G0W0@r2SCAN run on Na2Sr2Ti4VSi2O16(PO4) [Pc] finished: least direct gap by G0W0 from r2SCAN = 5.55 eV, excess of the least direct gap over the band gap by G0W0 from r2SCAN = 0.03 eV
r2SCAN+rVV10 run on copper monotelluride [Cmcm] finished: magnetic moment = 0.00 μB per atom
r2SCAN+rVV10 run on SrLaNbO4 [I4mm] finished: formation energy = -3.07 eV per atom
HSE run on BaCrF8 [P-1] finished: computed band gap = 0.40 eV
PBEsol, for the best-conducting or the mean polarisation run on CuIn3PtSn [Pmm2], wavelength: 800, thickness: 10 finished: energy of the lowest plasmon for the best-conducting or the mean polarisation = 12.64 eV
r²SCAN run on MgPt2Sr2 [Immm] finished: density = 7.94 g/cm³, energy above competing phases = 9 meV/atom, cohesive energy = 4.16 eV/atom, states at Fermi level = 0.44 per eV per atom
r²SCAN run on YRu3Si2 [P6/mmm] finished: volume = 16.0 Å³ per atom
r2SCAN+rVV10 run on β-tin tetraborate finished: volume = 8.4 Å³ per atom